At the MS0 level, Hf2IrPtCu2Al2 (Pmmm) shows a calculated energy band gap of 0.00 eV.
At the WC level, InMgSb (R3m) shows a calculated energy band gap of 0.00 eV.
According to WC, VO (P63mc) has a calculated energy band gap of 0.00 eV.
According to HISS, IrCo6Ni5 (Cmmm) has a calculated energy band gap of 0.00 eV.
According to SCAN+rVV10, CaLiAs (P-6m2) has a calculated energy band gap of 0.59 eV.
At the HISS level, MgCd2Zn2O5 (Cm) shows a calculated energy band gap of 2.80 eV.
At the vdW-DF-cx level, K2ZnCl2Br2 (I4/mmm) shows a calculated energy band gap of 2.79 eV.
At the vdW-DF3-opt1 level, Ta7Ni (I4/mmm) shows a calculated energy band gap of 0.00 eV.